{"formula": "Ge2Sb2Te2S3", "sg": "#164", "xc": "HSE06+D3", "computed min. direct gap [eV]": 0.19, "mass density [g/cc]": 5.79, "ΔE vs. competing phases [meV atom⁻¹]": 79}
{"formula": "Lu3Li3Te2O12", "sg": "#230", "xc": "HSE06 hybrid DFT", "computed min. direct gap [eV]": 5.24}
{"formula": "PtPbSe3", "sg": "#148", "xc": "HSE06 hybrid DFT", "computed min. direct gap [eV]": 0.72}
{"formula": "TcMoLaSrO6", "sg": "#4", "xc": "r²SCAN+U", "computed min. direct gap [eV]": 1.11, "computed band gap with SOC [eV]": 0.75}
{"formula": "WFeSi", "sg": "F-43m", "xc": "r2SCAN meta-GGA", "computed min. direct gap [eV]": 0.95}
{"formula": "Ba2Sn", "sg": "Fm-3m", "xc": "HSE06 hybrid DFT", "computed min. direct gap [eV]": 0.50}
{"formula": "Ho6RuO12", "sg": "R-3", "xc": "HSE06 hybrid DFT", "remark": "4f levels left out", "computed min. direct gap [eV]": 1.00}
{"formula": "CuAgO2", "sg": "#12", "xc": "HSE06 hybrid DFT", "computed min. direct gap [eV]": 1.88, "mass density [g/cc]": 6.40, "ΔE vs. competing phases [meV atom⁻¹]": 112}